Ge3Se5O [P1, No. 1]
functional: hybrid DFT (HSE06)
mean separation ⟨d⟩ between selenium and its 2 closest neighbors: 2.381 angstrom